DFT results

[r²SCAN] Li14Mn2O9 (P-3, #147): lattice constant a = 5.794 Å, lattice constant c = 7.980 Å, density = 2.513 g/cm³, mean distance to the nearest neighbour = 1.894 Å, mean distance from Mn to its 4 nearest neighbours = 1.998 Å
[GGA-PBEsol] Ru3Ir2NiAl2 (P4/mmm, #123), (110) slab, 7.7-Å-thick slab: work function = 5.09 eV
[r²SCAN+SOC] V3P (Pm-3n, #223), Se dopant on a P site (Se_P), 1/8 substitution: density of states within about 0.4 eV of the Fermi level = 0.614 states/eV per atom
[PET-OMAD-S (machine-learned potential)] KCl: bulk modulus = 18 GPa [experiment: bulk modulus 18.1 GPa (adiabatic)]